r²SCAN with semicore states predicts that an O atom (bonded to 2 Ga and 1 Zn at 1.82 to 1.91 Å) in amorphous InGaZnO4 of low density (5.53 g/cm³) (defect-free, quenched sample 2) (remark: such values missed their lab check; a learned potential made the glass) has a C_Q (e²qQ/h) of ¹⁷O of 4.94 MHz.